Calculated properties

Formula; Space group; Theory; Result
InSnBi2; P4/mmm; r²SCAN+rVV10; "absorption cross section per particle volume (C_abs/V) for a small sphere immersed in water, 400 to 700 nm 6.4 μm²/μm³; absorption cross section per particle volume (C_abs/V) for a small sphere immersed in water, 700 to 1350 nm 1.8 μm²/μm³"
intermetallic YGa2; P6/mmm; DFT (r2SCAN); "Y 4d partial density of states at the Fermi level per eV per Y atom 0.70; Ga 4s partial density of states at the Fermi level per eV per Ga atom 0.012; Ga 4p partial density of states at the Fermi level per eV per Ga atom 0.16"
Ag3In(AsO4)2; C2/m; DFT (r2SCAN); "4d orbital population per Ag atom (occupied states) 9.9; band center ε_4d − E_VBM of occupied Ag states -1.68 eV; 5s orbital population per In atom (occupied states) 0.5; band center ε_5s − E_VBM of occupied In states -6.82 eV; 5p orbital population per In atom (occupied states) 0.7; band center ε_5p − E_VBM of occupied In states -5.23 eV"
intermetallic Ca2PtGa2; C2/m; DFT (r2SCAN); "⟨V_Bader⟩(Ca) 14.9 Å^3; ⟨V_Bader⟩(Pt) 30.3 Å^3; ⟨V_Bader⟩(Ga) 26.5 Å^3"
holmium iron silicide (HoFe2Si2); I4/mmm; DFT (r2SCAN); "mean Bader effective charge QB of Ho 1.58 e; mean Bader effective charge QB of Fe 0.04 e; mean Bader effective charge QB of Si -0.83 e"
Sr2CuO2Se; P4/mmm; DFT (r2SCAN); bulk modulus K 80 GPa
Na2SrSn4; C2/c; DFT (r2SCAN); average interband ε₂ between 800 and 2500 nm 14
yttrium manganese ruthenium carbide (YMnRuC2); I-4m2; DFT (r2SCAN); bulk modulus K 157 GPa
Sc5CSe4; I4/m; DFT (r2SCAN); "3d orbital population per Sc atom (occupied states) 1.9; centroid of the occupied Sc 3d PDOS (EF = 0) -3.22 eV; 2p orbital population per C atom (occupied states) 3.5; centroid of the occupied C 2p PDOS (EF = 0) -2.78 eV; 4p orbital population per Se atom (occupied states) 4.8; centroid of the occupied Se 4p PDOS (EF = 0) -4.87 eV"
yttrium rhodium germanide (Y2Rh3Ge); P6_3/mmc; DFT (r2SCAN); "wavelength of the reflectance dip 660 nm; reflectance at the dip minimum 53 %"
intermetallic Ti6WRu5; Immm; DFT (r2SCAN); average interband ε₂ between 800 and 2500 nm 19
rubidium chromium sulfide (RbCr5S8); C2/m; DFT (r2SCAN); "⟨V_Bader⟩(Rb) 26.3 Å^3; ⟨V_Bader⟩(Cr) 9.6 Å^3; ⟨V_Bader⟩(S) 23.9 Å^3"
intermetallic TiNbSn; Cmcm; DFT (r2SCAN); "⟨V_Bader⟩(Ti) 12.7 Å^3; ⟨V_Bader⟩(Nb) 18.5 Å^3; ⟨V_Bader⟩(Sn) 24.8 Å^3"
intermetallic LaScPt2Zn2; P-3m1; DFT (r2SCAN); "lanthanum electric field gradient (Vzz) -6.96 ×10²¹ V/m²; asymmetry parameter of the electric field gradient at La 0.00; absolute value of the nuclear quadrupole coupling constant of lanthanum 34.7 MHz; highest nuclear quadrupole resonance frequency of lanthanum 7.43 MHz; scandium electric field gradient (Vzz) 1.59 ×10²¹ V/m²; asymmetry parameter of the electric field gradient at Sc 0.00"
RaSnF4; P4/nmm; r²SCAN+rVV10; "density of states effective mass for electrons 1.9 m₀; effective density of states in the conduction band at 300 K 6.6e+19 cm^-3; CB1–CB2 separation 0.00 eV; hole effective mass 2.4 m₀; valence band DOS mass 9.1 m₀; effective density of states in the valence band at 300 K 6.9e+20 cm^-3"
KNi(N2HS2)(CN)2; P2_1/c; r²SCAN+rVV10; magnetization M 0.00 Bohr magnetons per atom
PbBiO2I; I4mm; DFT (r2SCAN); "closest Bi–O contact distance 2.28 Å; closest Pb–O contact distance 2.41 Å; closest Bi–I contact distance 3.60 Å"
Pd2PtAu; R3m; DFT (r2SCAN); "ħω_p (intraband, unscreened) 5.59 eV; minimum unscreened plasma energy over polarizations 3.91 eV; energy of the lowest-lying plasmon 23.29 eV; localized surface plasmon resonance quality factor −ε1/ε2 at 633 nm 0.61; percentage of solar radiation absorbed by an opaque slab 28 %; daylight transmission at 10 nm thickness 21 %"
SrC2O2N2; R3c; r²SCAN shifted to the HSE06 gap; "direct absorption edge (α = 1 μm⁻¹) 5.70 eV; calculated E_onset − Eg 0.32 eV; direct absorption edge (α = 10 μm⁻¹) 6.17 eV; direct absorption coefficient at 589 nm 0.00 per μm; ideal solar conversion efficiency of a 0.5 micron thick PV cell without phonon-assisted absorption 0.0 %"
Ba3SbBO3; P6_3/mmc; r²SCAN+rVV10; "bandgap pressure coefficient αP -46.8 meV/GPa; calculated change in band gap per unit volumetric strain 2.28 eV; calculated aV (lowest direct gap) 1.35 eV; bulk modulus B 48.6 GPa"
intermetallic ErAgSn; P-62m; DFT (r2SCAN); "5p orbital population per Sn atom (occupied states) 3.3; centroid of the occupied Sn 5p PDOS (EF = 0) -2.66 eV"
BiBSe3O9; P21/c; DFT (r2SCAN); atomic volume 13.6 Å³/atom
orthorhombic KCaF3; Pnma; DFT (r2SCAN); "density of states effective mass for electrons 0.57 m₀; effective density of states in the conduction band at 300 K 1.1e+19 cm^-3; CB1–CB2 separation 1.75 eV; hole effective mass 17 m₀; valence band DOS mass 31 m₀; effective density of states in the valence band at 300 K 4.3e+21 cm^-3"
Y4AuCSb; Cmcm; DFT (r2SCAN); "⟨V_Bader⟩(Y) 17.0 Å^3; ⟨V_Bader⟩(Au) 43.5 Å^3; ⟨V_Bader⟩(C) 18.1 Å^3; ⟨V_Bader⟩(Sb) 44.5 Å^3"
intermetallic CaSc4In5; P4/mmm; DFT (r2SCAN); bulk modulus B 61.1 GPa
thulium zinc germanide (Tm4Zn5Ge6); Cmc2_1; DFT (r2SCAN); density of states at the Fermi level 0.072 per eV per atom
intermetallic BaGa3Sn; I4mm; DFT (r2SCAN); density of states at the Fermi level 0.23 per eV per atom
ZnNiGe2O6; C2/c; r²SCAN+U; electron effective mass m* 0.32 m₀
BaRhSbF; P4/nmm; DFT (r2SCAN); calculated bandgap 0.00 eV
intermetallic MgAg5; Cmmm; DFT (r2SCAN); "ħω_p (intraband, unscreened) 8.47 eV; minimum unscreened plasma energy over polarizations 8.37 eV; energy of the lowest-lying plasmon 7.25 eV; localized surface plasmon resonance quality factor −ε1/ε2 at 633 nm 8.4; percentage of solar radiation absorbed by an opaque slab 10 %; daylight transmission at 10 nm thickness 56 %"
strontium rhodium titanium oxide (Sr2RhTiO6); C2/m; DFT (r2SCAN); "4d orbital population per Rh atom (occupied states) 6.9; centroid of the occupied Rh 4d PDOS (EF = 0) -3.68 eV; 3d orbital population per Ti atom (occupied states) 2.1; centroid of the occupied Ti 3d PDOS (EF = 0) -4.25 eV; 2p orbital population per O atom (occupied states) 5.0; centroid of the occupied O 2p PDOS (EF = 0) -3.37 eV"
intermetallic Nb4RhPt3; P4/mmm; DFT (r2SCAN); "⟨V_Bader⟩(Nb) 13.3 Å^3; ⟨V_Bader⟩(Rh) 17.3 Å^3; ⟨V_Bader⟩(Pt) 19.2 Å^3"